Computed values

| compound | system | functional | remark | net QTAIM charge per unit area of the lower Al3Sc [e/nm²] | net Bader charge per area of the h-BN [e/nm²] | net Bader charge per area of the upper Al3Sc [e/nm²] |
|---|---|---|---|---|---|---|
| the L12 Al3Sc(111) / one sheet of h-BN / L12 Al3Sc(111) junction | listed from the bottom up, matched at 3:16:3 surface cells, each crystal's close-packed rows turned from the last one's by 30° then 30°, the two leads aligned, taking the sheet's zigzag rows | r2SCAN+rVV10 | an idealized interface | 0.2 | -0.4 | 0.2 |